Relaxed structures from a DFT study of SiH2F adsorbed on Ni/Si-terminated NiSi(010) (axes b < a < c)

They can include metastable forms and reference structures, such as a clean host or a free molecule. Learned potentials proposed many of the starting structures, and made any amorphous part.

A slab (FH2Ni40Si41), relaxed in rev-vdW-DF2 with the first 32 atoms held:
84
Lattice="11.2008 0 0 -5.6004 10.3126 0 0 0 22.5" pbc="T T F"
Ni 1.742 0.04 6
Ni 7.342 0.04 6
Si -0.473 0.931 6
Si 5.128 0.931 6
Ni 1.058 2.618 6
Ni 6.659 2.618 6
Si 3.273 3.509 6
Si 8.873 3.509 6
Ni 1.742 5.196 6
Ni 7.343 5.196 6
Si -0.473 6.087 6
Si 5.128 6.087 6
Ni 1.058 7.774 6
Ni 6.659 7.774 6
Si -2.328 8.666 6
Si 3.273 8.666 6
Si 2.328 1.647 7.682
Si 7.928 1.647 7.682
Ni -1.058 2.538 7.682
Ni 4.542 2.538 7.682
Si 0.473 4.225 7.682
Si 6.073 4.225 7.682
Ni -1.742 5.117 7.682
Ni 3.858 5.117 7.682
Si -3.273 6.803 7.682
Si 2.328 6.803 7.682
Ni -1.058 7.695 7.682
Ni 4.542 7.695 7.682
Si 0.473 9.382 7.682
Si 6.073 9.382 7.682
Ni -1.742 10.273 7.682
Ni 3.858 10.273 7.682
Si 5.162 0.931 9.335
Ni 1.046 2.623 9.346
Si 3.242 3.529 9.324
Ni 1.74 5.215 9.346
Si 5.123 6.098 9.341
Ni 6.647 7.78 9.333
Si -2.357 8.681 9.331
Ni 1.725 0.061 9.402
Ni 7.357 0.055 9.377
Si -0.482 0.939 9.358
Ni 6.689 2.633 9.394
Si 8.886 3.51 9.364
Ni 7.354 5.201 9.357
Si -0.471 6.071 9.357
Ni 1.05 7.782 9.356
Si 3.259 8.676 9.352
Ni 4.55 2.561 10.929
Si 0.481 4.203 11.008
Si 6.037 4.279 11.013
Ni 3.845 5.139 11.02
Si -3.258 6.789 11.017
Ni -1.082 7.69 10.969
Ni 4.491 7.686 11.024
Si 6.058 9.318 11.027
Si 0.437 9.37 11.022
Ni -1.731 10.29 10.999
Si 2.356 1.71 11.051
Si 7.978 1.664 11.094
Ni -1.059 2.526 11.065
Ni -1.71 5.094 11.081
Si 2.283 6.771 11.07
Ni 3.888 10.274 11.07
Ni 1.79 0.051 12.498
Ni 7.295 0.069 12.55
Ni 6.611 2.7 12.522
Si 5.183 0.945 12.624
Si 3.321 3.49 12.642
Ni 1.693 5.162 12.643
Ni 7.287 5.275 12.576
Ni 1.005 7.799 12.582
Ni 6.679 7.789 12.571
Si 3.132 8.632 12.644
Si -0.287 0.871 12.652
Si -0.469 6.119 12.694
Si 5.158 6.093 12.705
Si -2.374 8.614 12.655
Ni 1.117 2.691 12.757
Si 8.741 3.564 12.763
H 0.824 3.996 13.657
H 9.956 1.135 13.973
Si -0.706 2.794 14.096
F -0.627 2.818 15.706

A slab (FH2Ni40Si41), relaxed in rev-vdW-DF2 with the first 32 atoms held:
84
Lattice="11.2008 0 0 -5.6004 10.3126 0 0 0 22.5" pbc="T T F"
Ni 1.742 0.04 6
Ni 7.342 0.04 6
Si -0.473 0.931 6
Si 5.128 0.931 6
Ni 1.058 2.618 6
Ni 6.659 2.618 6
Si 3.273 3.509 6
Si 8.873 3.509 6
Ni 1.742 5.196 6
Ni 7.343 5.196 6
Si -0.473 6.087 6
Si 5.128 6.087 6
Ni 1.058 7.774 6
Ni 6.659 7.774 6
Si -2.328 8.666 6
Si 3.273 8.666 6
Si 2.328 1.647 7.682
Si 7.928 1.647 7.682
Ni -1.058 2.538 7.682
Ni 4.542 2.538 7.682
Si 0.473 4.225 7.682
Si 6.073 4.225 7.682
Ni -1.742 5.117 7.682
Ni 3.858 5.117 7.682
Si -3.273 6.803 7.682
Si 2.328 6.803 7.682
Ni -1.058 7.695 7.682
Ni 4.542 7.695 7.682
Si 0.473 9.382 7.682
Si 6.073 9.382 7.682
Ni -1.742 10.273 7.682
Ni 3.858 10.273 7.682
Ni 1.761 0.047 9.346
Ni 7.345 0.047 9.336
Si -0.44 0.929 9.325
Si 5.139 0.952 9.343
Si 8.855 3.523 9.334
Ni 7.346 5.207 9.349
Si 5.156 6.089 9.346
Si 3.263 8.671 9.334
Ni 1.062 2.638 9.359
Ni 6.655 2.645 9.369
Si 3.267 3.521 9.358
Ni 1.731 5.208 9.392
Si -0.476 6.096 9.352
Ni 1.052 7.784 9.362
Ni 6.67 7.783 9.367
Si -2.326 8.653 9.365
Si 2.338 1.649 11.037
Si 7.932 1.602 11.005
Ni -1.068 2.522 10.963
Ni 4.528 2.561 11.044
Ni -1.746 5.102 11.021
Ni 3.892 5.135 11.02
Si 2.366 6.826 11.029
Ni 4.546 7.711 10.997
Si 0.454 9.375 11.025
Si 6.074 9.396 11.023
Ni -1.729 10.291 10.999
Ni 3.89 10.271 10.995
Si 0.415 4.24 11.059
Si 6.103 4.254 11.098
Si -3.276 6.764 11.069
Ni -1.083 7.682 11.065
Ni 6.655 2.604 12.546
Ni 1.723 5.265 12.528
Ni 1.729 0.089 12.58
Ni 7.344 0.054 12.567
Ni 1.037 2.656 12.558
Si 8.775 3.369 12.595
Si 3.156 3.521 12.643
Si 5.212 6.099 12.645
Ni 1.095 7.831 12.562
Ni 6.662 7.839 12.564
Si -2.395 8.694 12.65
Si -0.418 0.912 12.666
Si 5.196 0.882 12.663
Si -0.429 6.13 12.742
Si 3.233 8.658 12.674
Ni 7.399 5.221 12.776
H 7.623 5.453 14.359
Si -1.972 5.642 14.471
H -1.579 4.405 15.216
F -1.996 6.856 15.552

A slab (FH2Ni40Si41), relaxed in rev-vdW-DF2 with the first 32 atoms held:
84
Lattice="11.2008 0 0 -5.6004 10.3126 0 0 0 22.5" pbc="T T F"
Ni 1.742 0.04 6
Ni 7.342 0.04 6
Si -0.473 0.931 6
Si 5.128 0.931 6
Ni 1.058 2.618 6
Ni 6.659 2.618 6
Si 3.273 3.509 6
Si 8.873 3.509 6
Ni 1.742 5.196 6
Ni 7.343 5.196 6
Si -0.473 6.087 6
Si 5.128 6.087 6
Ni 1.058 7.774 6
Ni 6.659 7.774 6
Si -2.328 8.666 6
Si 3.273 8.666 6
Si 2.328 1.647 7.682
Si 7.928 1.647 7.682
Ni -1.058 2.538 7.682
Ni 4.542 2.538 7.682
Si 0.473 4.225 7.682
Si 6.073 4.225 7.682
Ni -1.742 5.117 7.682
Ni 3.858 5.117 7.682
Si -3.273 6.803 7.682
Si 2.328 6.803 7.682
Ni -1.058 7.695 7.682
Ni 4.542 7.695 7.682
Si 0.473 9.382 7.682
Si 6.073 9.382 7.682
Ni -1.742 10.273 7.682
Ni 3.858 10.273 7.682
Ni 1.745 0.046 9.335
Ni 7.361 0.047 9.346
Si 5.16 0.93 9.326
Si -0.461 0.952 9.343
Si 3.256 3.523 9.336
Ni 1.746 5.207 9.35
Si -0.444 6.089 9.346
Si -2.337 8.671 9.333
Ni 1.056 2.644 9.369
Ni 6.662 2.637 9.36
Si 8.867 3.521 9.358
Ni 7.331 5.208 9.393
Si 5.124 6.096 9.352
Ni 1.07 7.783 9.367
Ni 6.653 7.784 9.361
Si 3.274 8.653 9.364
Si 2.33 1.599 11.005
Si 7.94 1.647 11.036
Ni 4.532 2.522 10.968
Ni -1.073 2.56 11.042
Ni -1.708 5.135 11.019
Ni 3.855 5.103 11.025
Si -3.235 6.827 11.028
Ni -1.054 7.712 10.997
Si 0.476 9.396 11.024
Si 6.054 9.374 11.024
Ni -1.709 10.271 10.995
Ni 3.872 10.289 10.998
Si 6.016 4.24 11.06
Si 0.501 4.254 11.098
Si 2.323 6.765 11.071
Ni 4.518 7.681 11.065
Ni 1.051 2.602 12.545
Ni 7.326 5.265 12.527
Ni 1.741 0.052 12.568
Ni 7.334 0.088 12.58
Ni 6.641 2.655 12.557
Si 3.166 3.372 12.589
Si 8.758 3.521 12.642
Si -0.39 6.101 12.645
Ni 1.062 7.84 12.566
Ni 6.696 7.832 12.563
Si -0.408 0.878 12.664
Si 5.186 0.91 12.666
Si 5.174 6.132 12.743
Si -2.366 8.658 12.675
Si 3.208 8.691 12.653
Ni 1.794 5.221 12.774
H 2.042 5.466 14.36
Si 3.646 5.625 14.477
H 4.035 4.364 15.184
F 3.643 6.808 15.591

A slab (FH2Ni40Si41), relaxed in rev-vdW-DF2 with the first 32 atoms held:
84
Lattice="11.2008 0 0 -5.6004 10.3126 0 0 0 22.5" pbc="T T F"
Ni 1.742 0.04 6
Ni 7.342 0.04 6
Si -0.473 0.931 6
Si 5.128 0.931 6
Ni 1.058 2.618 6
Ni 6.659 2.618 6
Si 3.273 3.509 6
Si 8.873 3.509 6
Ni 1.742 5.196 6
Ni 7.343 5.196 6
Si -0.473 6.087 6
Si 5.128 6.087 6
Ni 1.058 7.774 6
Ni 6.659 7.774 6
Si -2.328 8.666 6
Si 3.273 8.666 6
Si 2.328 1.647 7.682
Si 7.928 1.647 7.682
Ni -1.058 2.538 7.682
Ni 4.542 2.538 7.682
Si 0.473 4.225 7.682
Si 6.073 4.225 7.682
Ni -1.742 5.117 7.682
Ni 3.858 5.117 7.682
Si -3.273 6.803 7.682
Si 2.328 6.803 7.682
Ni -1.058 7.695 7.682
Ni 4.542 7.695 7.682
Si 0.473 9.382 7.682
Si 6.073 9.382 7.682
Ni -1.742 10.273 7.682
Ni 3.858 10.273 7.682
Si 5.155 0.904 9.335
Si 3.208 3.501 9.299
Si 5.171 6.123 9.303
Si 3.263 8.696 9.337
Ni 1.746 0.053 9.371
Ni 7.345 0.057 9.366
Si -0.475 0.944 9.361
Ni 1.034 2.627 9.359
Ni 6.681 2.624 9.373
Si 8.891 3.518 9.364
Ni 1.711 5.207 9.381
Ni 7.377 5.206 9.362
Si -0.506 6.08 9.385
Ni 1.029 7.783 9.351
Ni 6.679 7.801 9.356
Si -2.316 8.661 9.366
Ni 4.519 2.517 10.88
Ni 3.863 5.139 10.864
Si 5.999 4.25 10.954
Si 2.356 6.855 10.985
Ni 4.521 7.725 10.99
Si 0.449 9.354 11.035
Si 6.081 9.376 11.041
Ni -1.738 10.263 11.03
Ni 3.881 10.299 11.049
Si 2.344 1.699 11.074
Si 7.924 1.66 11.096
Ni -1.086 2.541 11.073
Si 0.469 4.186 11.066
Si -3.263 6.774 11.053
Ni -1.089 7.671 11.097
Ni -1.706 5.081 11.155
Ni 6.499 2.688 12.508
Ni 1.93 5.187 12.479
Ni 7.206 5.231 12.535
Ni 1.778 0.09 12.572
Ni 7.308 0.055 12.569
Si -0.293 0.949 12.597
Ni 1.092 7.781 12.566
Ni 6.602 7.763 12.554
Si 5.161 0.888 12.664
Si 3.476 3.507 12.679
Si 8.664 3.499 12.731
Si 5.065 6.035 12.654
Si -2.473 8.613 12.694
Si 3.21 8.65 12.676
Ni 1.198 2.721 12.796
Si -0.388 6.079 12.775
H 9.26 3.171 14.075
Si 0.637 4.557 14.195
H 0.369 2.976 14.259
F 1.109 4.883 15.698

A slab (FH2Ni40Si41), relaxed in rev-vdW-DF2 with the first 32 atoms held:
84
Lattice="11.2008 0 0 -5.6004 10.3126 0 0 0 22.5" pbc="T T F"
Ni 1.742 0.04 6
Ni 7.342 0.04 6
Si -0.473 0.931 6
Si 5.128 0.931 6
Ni 1.058 2.618 6
Ni 6.659 2.618 6
Si 3.273 3.509 6
Si 8.873 3.509 6
Ni 1.742 5.196 6
Ni 7.343 5.196 6
Si -0.473 6.087 6
Si 5.128 6.087 6
Ni 1.058 7.774 6
Ni 6.659 7.774 6
Si -2.328 8.666 6
Si 3.273 8.666 6
Si 2.328 1.647 7.682
Si 7.928 1.647 7.682
Ni -1.058 2.538 7.682
Ni 4.542 2.538 7.682
Si 0.473 4.225 7.682
Si 6.073 4.225 7.682
Ni -1.742 5.117 7.682
Ni 3.858 5.117 7.682
Si -3.273 6.803 7.682
Si 2.328 6.803 7.682
Ni -1.058 7.695 7.682
Ni 4.542 7.695 7.682
Si 0.473 9.382 7.682
Si 6.073 9.382 7.682
Ni -1.742 10.273 7.682
Ni 3.858 10.273 7.682
Ni 1.748 0.045 9.329
Ni 7.359 0.049 9.345
Si 5.157 0.933 9.33
Si -0.461 0.955 9.343
Si 3.257 3.516 9.335
Ni 1.745 5.205 9.346
Si -0.446 6.088 9.347
Si 5.132 6.095 9.345
Si -2.332 8.671 9.335
Ni 1.057 2.646 9.378
Ni 6.661 2.638 9.365
Si 8.869 3.521 9.361
Ni 7.333 5.208 9.397
Ni 1.068 7.782 9.365
Ni 6.657 7.785 9.361
Si 3.269 8.656 9.357
Si 2.324 1.579 11.006
Si 7.94 1.647 11.038
Ni 4.531 2.52 10.988
Ni -1.075 2.563 11.048
Ni -1.709 5.139 11.028
Ni 3.853 5.104 11.002
Si -3.235 6.828 11.032
Ni -1.051 7.711 11.002
Ni 4.521 7.686 11.046
Si 0.485 9.389 11.028
Si 6.055 9.38 11.018
Ni -1.705 10.266 11.002
Ni 3.872 10.288 10.992
Si 6.01 4.242 11.062
Si 0.502 4.263 11.107
Si 2.329 6.764 11.063
Ni 1.041 2.595 12.536
Ni 7.308 5.271 12.533
Ni 1.732 0.047 12.577
Ni 7.347 0.082 12.582
Ni 6.638 2.656 12.56
Si 3.137 3.384 12.552
Si 8.749 3.528 12.639
Ni 1.082 7.832 12.569
Ni 6.688 7.834 12.557
Si -0.421 0.87 12.673
Si 5.2 0.9 12.664
Si -0.385 6.109 12.656
Si 5.149 6.148 12.738
Si -2.372 8.656 12.678
Si 3.231 8.688 12.662
Ni 1.816 5.23 12.801
H 1.957 5.465 14.375
Si 3.566 5.793 14.48
F 4.05 4.495 15.335
H 3.467 6.916 15.463
